TaFeIrNi in Pmmm, orthorhombic; hybrid DFT (HSE06); density of states within about 0.2 eV of the Fermi energy 0.288 states/eV per atom; degree of spin polarisation around E$_F$ -40.50 %; maximum atom-resolved spin moment 2.783 μ_B
Zr$_3$Sn in P6$_3$/mmc, hexagonal; PBEsol+SOC; density of states within about 0.2 eV of the Fermi energy 0.862 states/eV per atom
NbNi$_6$Si in P4/mmm, tetragonal; DFT (r2SCAN); density of states within about 0.2 eV of the Fermi energy 0.561 states/eV per atom
monoclinic FeWS2Se2 in C2/m, same cell size and shape as SnWS2Se2; HLE17; density of states within about 0.2 eV of the Fermi energy 0.698 states/eV per atom; maximum atom-resolved spin moment 3.409 μ_B
Nb$_4$CrFeB$_4$ in P4/m, tetragonal; SCAN+rVV10; density of states within about 0.2 eV of the Fermi energy 0.304 states/eV per atom; degree of spin polarisation around E$_F$ 13.69 %; maximum atom-resolved spin moment 2.035 μ_B
Ta5Sn in Cmmm; SOGGA; density of states within about 0.2 eV of the Fermi energy 0.707 states/eV per atom
Zr$_6$GaAl in P-6m2, hexagonal; DFT-PBEsol; density of states within about 0.2 eV of the Fermi energy 0.836 states/eV per atom
NbMoN$_2$ in P-3m1, trigonal; DFT (r2SCAN); density of states within about 0.2 eV of the Fermi energy 0.394 states/eV per atom; Fermi velocity averaged over the Fermi surface 6.050 10⁵ m/s
Hf2Mo3 in R-3m; hybrid DFT (HSE06); density of states within about 0.2 eV of the Fermi energy 0.722 states/eV per atom
W$_2$VS$_3$Se$_3$ in Cm, monoclinic; DFT (r2SCAN); density of states within about 0.2 eV of the Fermi energy 0.368 states/eV per atom
TaRh$_2$ in Immm, orthorhombic; DFT (r2SCAN); density of states within about 0.2 eV of the Fermi energy 0.990 states/eV per atom; Fermi velocity averaged over the Fermi surface 3.280 10⁵ m/s; VRH shear modulus G 72.96 GPa; Young's modulus (Voigt–Reuss–Hill average) 199.1 GPa; ν$_{VRH}$ 0.365; v$_L$ (polycrystal) 4.912 km s⁻¹
Ba2CuO3 in Immm, +3.6% biaxial strain in the (001) plane; DFT (r2SCAN); density of states within about 0.2 eV of the Fermi energy 0.117 states/eV per atom; elastic strain energy 17.91 meV/atom; avg. in-plane stress (+ = tension) 4.609 GPa
GeCrF$_6$ in R-3m, rhombohedral, on the lattice of GeWF6; DFT (r2SCAN); density of states within about 0.2 eV of the Fermi energy 0.341 states/eV per atom; degree of spin polarisation around E$_F$ 100 %; maximum atom-resolved spin moment 3.725 μ_B
ScMnPt$_2$ in P4/mmm, tetragonal, -2.4% biaxial strain in the (001) plane; WC; density of states within about 0.2 eV of the Fermi energy 0.460 states/eV per atom; Fermi velocity averaged over the Fermi surface 4.216 10⁵ m/s; degree of spin polarisation around E$_F$ -69.13 %; maximum atom-resolved spin moment 3.391 μ_B; MAE (positive for easy axis) 0.513 meV/atom; volumetric magnetocrystalline anisotropy K$_{mc}$ (positive for easy axis, negative for easy plane) 5.446 MJ/m³
Zr2FeIr2CoAl2 in P-4m2; DFT (r2SCAN); density of states within about 0.2 eV of the Fermi energy 0.156 states/eV per atom; degree of spin polarisation around E$_F$ 71.96 %; maximum atom-resolved spin moment 1.361 μ_B
VNbCN in C2/m, monoclinic; DFT (LDA); density of states within about 0.2 eV of the Fermi energy 0.393 states/eV per atom